Formula; Symmetry; Theory; Cell volume per atom [Å3/atom]
ScAl2CNO; No. 166; MACE-MPA-0 (machine-learned potential); 11.3
NbGe2; No. 70; r2SCAN+rVV10; 16.2